With r²SCAN shifted to the HSE06 gap, we obtain for Cu2GaAlSe4 in I-4 a n(0) of 2.68, an electronic part of the relative permittivity (ε_el) of 7.18, an optical constant n at 589 nm of 3.01, a birefringence Δn at long wavelengths of 0.010, a Δn at 589 nm of 0.045 and a direct absorption onset at α = 1 μm⁻¹ of 1.89 eV. As measured, CuAl0.5Ga0.5Se2 (alloy, I-42d) has an electronic permittivity of 5.44 (single crystal, along c, from reflectivity at 3000-4000 cm-1, infrared reflectivity).
Calculations on orthorhombic K3CuCl5 in #72 with r²SCAN+rVV10 shifted to the HSE06 gap yield a n(0) of 1.68, an electronic part of the relative permittivity (ε_el) of 2.81, an optical constant n at 589 nm of 1.78, a birefringence Δn at long wavelengths of 0.053, a Δn at 589 nm of 0.091 and a direct absorption onset at α = 1 μm⁻¹ of 2.31 eV.
Calculations on Dy2ReO5 in I4/m with r²SCAN shifted to the HSE06 gap yield a n(0) of 2.35, an electronic part of the relative permittivity (ε_el) of 5.50, an optical constant n at 589 nm of 2.56, a birefringence Δn at long wavelengths of 0.209, a Δn at 589 nm of 0.192 and a direct absorption onset at α = 1 μm⁻¹ of 2.07 eV.
With r²SCAN shifted to the HSE06 gap, we obtain for rhombohedral Ca2HgOsO6 in #146 a n(0) of 2.74, an electronic part of the relative permittivity (ε_el) of 7.53, an optical constant n at 589 nm of 1.77, a birefringence Δn at long wavelengths of 0.992, a Δn at 589 nm of 0.838 and a direct absorption onset at α = 1 μm⁻¹ of 1.43 eV.
Calculations on orthorhombic C7H6AgNO2 in #33 with r²SCAN+rVV10 shifted to the HSE06 gap yield a n(0) of 1.85, an electronic part of the relative permittivity (ε_el) of 3.43, an optical constant n at 589 nm of 1.91, a birefringence Δn at long wavelengths of 0.148, a Δn at 589 nm of 0.169 and an Abbe number V_d of 21.
With r²SCAN shifted to the HSE06 gap, we obtain for orthorhombic calcium magnesium oxide in #62 a n(0) of 1.79, an electronic part of the relative permittivity (ε_el) of 3.20, an optical constant n at 589 nm of 1.82, a birefringence Δn at long wavelengths of 0.031, a Δn at 589 nm of 0.033 and an Abbe number V_d of 45.
Calculations on orthorhombic TeSe in #19 with r²SCAN+rVV10 shifted to the HSE06 gap yield a n(0) of 3.21, an electronic part of the relative permittivity (ε_el) of 10.3, an optical constant n at 589 nm of 4.05, a birefringence Δn at long wavelengths of 0.421, a Δn at 589 nm of 1.895 and a direct absorption onset at α = 1 μm⁻¹ of 1.56 eV. Measurements on TeSe (phase not stated) find a refractive index of 2.8 (film, at 550 nm).
Calculations on monoclinic KNpO4 in #14 with r²SCAN shifted to the HSE06 gap yield a n(0) of 1.97, an electronic part of the relative permittivity (ε_el) of 3.86, an optical constant n at 589 nm of 2.04, a birefringence Δn at long wavelengths of 0.126, a Δn at 589 nm of 0.154 and an Abbe number V_d of 17.
With r²SCAN shifted to the HSE06 gap, we obtain for tetragonal K3(SeO4)F in #140 a n(0) of 1.56, an electronic part of the relative permittivity (ε_el) of 2.44, an optical constant n at 589 nm of 1.57, a birefringence Δn at long wavelengths of 0.012, a Δn at 589 nm of 0.012 and an Abbe number V_d of 65.
With r²SCAN shifted to the HSE06 gap, we obtain for monoclinic SrPuO2Cl in #11 a n(0) of 1.91, an electronic part of the relative permittivity (ε_el) of 3.64, an optical constant n at 589 nm of 2.03, a birefringence Δn at long wavelengths of 0.112, a Δn at 589 nm of 0.248 and a direct absorption onset at α = 1 μm⁻¹ of 2.33 eV.
With r²SCAN+U shifted to the HSE06 gap, we obtain for Ba2CoF6 in Cmce a n(0) of 1.53, an electronic part of the relative permittivity (ε_el) of 2.33, an optical constant n at 589 nm of 1.54, a birefringence Δn at long wavelengths of 0.019, a Δn at 589 nm of 0.020 and an Abbe number V_d of 82.
Calculations on monoclinic C12H19Cl3O2 in #4 with r²SCAN+rVV10 shifted to the HSE06 gap yield a n(0) of 1.62, an electronic part of the relative permittivity (ε_el) of 2.63, an optical constant n at 589 nm of 1.64, a birefringence Δn at long wavelengths of 0.048, a Δn at 589 nm of 0.052 and an Abbe number V_d of 59.
With r²SCAN+rVV10 shifted to the HSE06 gap, we obtain for triclinic C24H28B2N16O2Sr in #2 a n(0) of 1.66, an electronic part of the relative permittivity (ε_el) of 2.76, an optical constant n at 589 nm of 1.69, a birefringence Δn at long wavelengths of 0.043, a Δn at 589 nm of 0.047 and an Abbe number V_d of 35.
Calculations on MgHfF6 in R-3 with r²SCAN shifted to the HSE06 gap yield a n(0) of 1.41, an electronic part of the relative permittivity (ε_el) of 2.00, an optical constant n at 589 nm of 1.42, a birefringence Δn at long wavelengths of 0.000, a Δn at 589 nm of 0.000 and an Abbe number V_d of 93.
Calculations on cubic Ac2UNpN6 in #225 with r²SCAN shifted to the HSE06 gap yield a n(0) of 3.18, an electronic part of the relative permittivity (ε_el) of 10.1, an optical constant n at 589 nm of 4.10, a direct absorption onset at α = 1 μm⁻¹ of 1.83 eV, a theoretical blueshift of the absorption onset from the bandgap of 0.17 eV and a direct absorption onset at α = 10 μm⁻¹ of 2.15 eV.
With r²SCAN+rVV10 shifted to the HSE06 gap, we obtain for C17H19IrOS in P-1 a n(0) of 1.89, an electronic part of the relative permittivity (ε_el) of 3.59, an optical constant n at 589 nm of 1.96, a birefringence Δn at long wavelengths of 0.158, a Δn at 589 nm of 0.174 and an Abbe number V_d of 15.